Calculated properties

- Ar at the Σ19 (116)[1-10] symmetric tilt grain boundary in bcc Mo, one solute atom per 0.61 nm²: r2SCAN (remark: not checked against measurements) free-surface segregation energy from a substitutional site in bulk Mo (negative if bound) (solute left where the cleavage finds it) -7.23 eV
- the reaction cyclo[C(CH3)(SiCl)CHCHCHCH]* → (MeCp)* + SiCl* on Si-terminated PtSi(011) (axes b < a < c): rev-vdW-DF2 (remark: this method missed its lab check; the surface itself rearranges) activation barrier from the adsorbed reactant 0.54 eV
- gaseous TiCl3(OH), name: trichloro(hydroxo)titanium: binary-encounter-Bethe (BEB) theory on G0W0 levels//ωB97X-D3(BJ) (remark: not checked against measurements) total electron-impact ionization cross section at 12 eV 0.0529 Å², total electron-impact ionization cross section at 15 eV 1.91 Å², total electron-impact ionization cross section at 20 eV 5.66 Å², total electron-impact ionization cross section at 30 eV 10.6 Å², total electron-impact ionization cross section at 50 eV 14.5 Å², total electron-impact ionization cross section at 70 eV 15.4 Å²
- decomposition of surface-bound RhF6 to surface-bound RhF5 and F on Rh(111) already carrying 9.9 F adatoms per nm², 1.01 nm² cell: r²SCAN+rVV10//rev-vdW-DF2 (remark: the same calculation in rev-vdW-DF2 missed its lab check on clean surfaces' barriers; the energy of spin polarization is rev-vdW-DF2's; the slab's lower magnetic state isn't used; may be off by tenths of an eV, from the treatment of spin) activation barrier from the adsorbed reactant 1.15 eV
- clean Ru(0001) single-crystal surface, ordered monolayer of the phosphonic acid C18H39O3P (R-PO(OH)2 → RPO3H* + ½ H2, R = octadecyl): optB88-vdW on rev-vdW-DF2 geometries (remark: this kind of calculation missed its lab check) packing density with the lowest energy per molecule (out of 3.17, 3.97 and 4.54) 4.54 molecules/nm²
- Ge(111) with a monolayer of H (one on each outermost Ge atom), etch step (*Ge)SiH(OH)2 → *GeH + Si(OH)2(g) (Si(OH)2 leaving), 1.25 nm² cell: HSE06-D3(BJ)//r²SCAN+rVV10 (remark: r2SCAN+rVV10 missed its lab check on desorption) reaction energy (to the separated products) 1.99 eV, desorption energy of the gaseous product 0.33 eV
- (OH + H)/GaN(10-10) (1 OH per top Ga site, 1 H per top N site), etch step *Ga + *OH + HF(g) + NH3(g) → *Ga-F + H2O(g) + NH3(g) (HF turning OH into H2O, with NH3 as the proton's relay), 0.99 nm² cell: r²SCAN+rVV10 zero-point correction to the co-adsorption energy of both molecules before reaction 0.17 eV, zero-point correction to the reaction energy (from the separated reactants to the separated products) 0.00 eV
- hydroxylated HfO2(-111) of the monoclinic phase, with 2.3 terminal and 2.3 bridging OH groups per nm², reaction O-SiH3* + H2O → O-SiH2(OH)* + H2 (co-reactant's ligand exchange; following O-H* + SiH3(NiPr2) → O-SiH3* + HNiPr2; the grafted Si is bonded to two O of the surface), 1.31 nm² cell: r²SCAN+rVV10 calculated gap of the thin slab with its surface states (before the step) 4.39 eV, calculated gap of the thin slab with its surface states (after the step, with any gaseous product gone) 4.53 eV
- the aqueous conversion of [LaF2(OH)(H2O)5] (distorted square antiprismatic, singlet) to [LaF2(OH)(H2O)3] (octahedral, singlet), balanced by liquid water: r²SCAN-D4/SMD//B3LYP-D4 with no outer waters (remark: not checked against measurements) standard Gibbs energy change at 25 °C -12.7 kJ/mol
- zircon (ZrSiO4), Al–F complex (Al_Si–F_O), charge -1, spin 1/2, about Cs symmetry, nucleus: Al with 3 O at 1.70 to 1.71 Å and 1 F at 1.74 Å, part of the defect, 3.86 Å from the atom with the most spin: DD-PBE0 on HSE06 geometries (remark: the isotropic part lacks core polarization) isotropic ²⁷Al hyperfine coupling a -0.05 MHz, axial ²⁷Al hyperfine coupling b (A∥ = a + 2b) 0.28 MHz
- SiH3N(CH3)2(ads) → SiH2N(CH3)2(ads) + H(ads) on C54 TiSi2(111) (Si termination, CH3CH(CH3)O precoverage 4.4 nm⁻²), 1.36 nm² cell: rev-vdW-DF2 (remark: this method missed its lab check on clean surfaces' barriers; the surface itself rearranges; the layer rearranges into a lower form than its reference; an adsorbed state may be short-lived; it may split as it lands; the layer has a lower arrangement that the search missed; counts from the reactant's rearranged layer; the top may be too high, as its layer is in a higher form than the reactant's; the search may have missed a lower arrangement of the layer) activation barrier from the adsorbed reactant 1.70 eV
- CoSi2 (Fm-3m), F trapped at a vacancy of Si, F next to 1 Si and 2 Co: r2SCAN Bader charge of F -0.86 e, Bader volume of F 9.9 Å³
- amorphous HfO2 sandwiched between TaN(001) electrodes with 4.8 additional O atoms/nm², O atom (bonded to 1 Ta at 1.99 Å and 2 Hf at 2.11 to 2.34 Å; 2.6 Å from the defect's centre; 1.9 Å into the amorphous HfO2 from the electrode's outer plane) at O on N's site (0.9 Å outside the electrode's outer plane) in a stack: LAK ΔSCF on r²SCAN geometries (remark: atoms' shifts narrowly missed their lab check; one small model of the interface; the stack has a lower, rebuilt form) core-level O 1s binding-energy shift (relative to the same atom without the defect) -0.18 eV
- a-In–Ga–Zn–O with cation ratio In:Ga:Zn = 10:1:1, In atom (bonded to 5 O at 2.07 to 2.18 Å), defect-free, quenched sample 6: r2SCAN (remark: such values missed their lab check, which had only other elements; a learned potential made the glass) quadrupole coupling C_Q of ¹¹⁵In -129 MHz, field-gradient asymmetry η 0.39
- PdSi (Pnma, no. 62), substrate-free layer, 1.84 nm thick, parallel to the (001) plane, 24 atomic layers, both faces Si-terminated and cut 0.73 Å above the next Pd layer: RPBE on rescaled r²SCAN geometries (remark: this method missed its lab check on elements' work functions) work function 4.52 eV
- 3C-SiC (F-43m, no. 216), Ni substitutional on Si, 3C polytype, charge -1, spin 3/2, about Td symmetry: HSE06 net spin on all the C atoms 1.09 electrons, net spin on all the Ni atoms 1.72 electrons, net spin on all the Si atoms 0.19 electrons